{"formula": "Hf2NbSi2", "sg": "P4/mbm", "case": "(211) surface", "xc": "r²SCAN", "surface energy γ [J/m2]": 2.26}
{"formula": "monoclinic PbSc8Si7O28", "sg": "#8", "case": "spin-unpolarized", "xc": "r2SCAN0", "volume [Å³ per atom]": 11.7}
{"formula": "rhombohedral YBiO3", "sg": "#161", "case": "(11-20) facet", "xc": "r²SCAN", "remark": "perhaps lowered by a distortion", "surface energy γ [J/m2]": 0.88}
{"formula": "Ti2C", "sg": "R-3m", "case": "(10-14) surface", "xc": "r²SCAN", "surface energy γ [J/m2]": 2.04}
{"formula": "orthorhombic Y2Te5", "sg": "#63", "xc": "GGA-PBEsol", "ρ_calc [g/cc]": 6.76, "energy relative to the most stable decomposition products [meV per atom]": -4, "N(EF) [per eV per atom]": 0.18}
{"formula": "cubic Bi12GaO20", "sg": "#197", "case": "(110) facet", "xc": "r²SCAN", "E_vac − EF [eV]": 5.21}
{"formula": "Zn4SeS3", "sg": "P-43m", "case": "(100) surface", "xc": "r2SCAN+rVV10", "surface energy γ [J/m2]": 0.86}
{"formula": "spinel LiTi2O4", "xc": "r²SCAN", "ρ_calc [g/cc]": 3.75, "energy relative to the most stable decomposition products [meV per atom]": -11, "cohesive energy Ec [eV per atom]": 6.29, "N(EF) [per eV per atom]": 0.28}
{"formula": "FeAl3", "sg": "P42/mnm", "case": "(111) surface", "xc": "RPBE", "remark": "on (111), next to Al and Fe", "RPBE activation energy for N2 dissociation from the gas phase [eV]": 0.70, "transition-state energy ETS for dissociative adsorption of N2 with the RPBE functional [eV]": 0.701}
{"formula": "orthorhombic Ca2SnO4", "sg": "#55", "case": "point defect Sc_{Sn}", "xc": "the study of a defect (r2SCAN, against HSE06's band edges, with one trapped carrier's self-interaction removed)", "E_form (mid-gap Fermi level, growth conditions favoring the defect) [eV]": 0.49}
{"formula": "monoclinic Mg2ZrO4", "sg": "#12", "case": "point defect Co_{i}", "xc": "the study of a defect (r2SCAN, against HSE06's band edges)", "E_form (mid-gap Fermi level, growth conditions favoring the defect) [eV]": 1.12, "interstitial formation energy at mid-gap (elemental reference) [eV]": 1.12}
{"formula": "PbNiIO6", "sg": "P312", "xc": "HSE", "static k value": 17.6}
{"formula": "calcite-type InBO3", "sg": "R-3c", "xc": "DD-r2SCANH with spin-orbit coupling", "theoretical energy gap [eV]": 6.28, "lab value": "band gap 5.3 eV (calcite type, powder)"}
{"formula": "WCr2", "sg": "Fd-3m", "case": "(331) surface, no spin", "xc": "r²SCAN", "surface energy γ [J/m2]": 3.55}
{"formula": "ZnAl2Se2S2", "sg": "C2", "xc": "the study of doping limits (r2SCAN, against HSE06's band edges)", "EC − EF at the n-type doping limit [eV]": 0.49, "lowest Fermi level attainable by p-type doping, referenced to the VBM [eV]": 0.98, "larger of the doping-limit offsets EC − E_lim(n) and E_lim(p) − EV [eV]": 0.98}
{"formula": "triclinic Sr4Hf3TiO12", "sg": "#2", "case": "(1-12) facet", "xc": "r²SCAN", "surface energy γ [J/m2]": 1.32}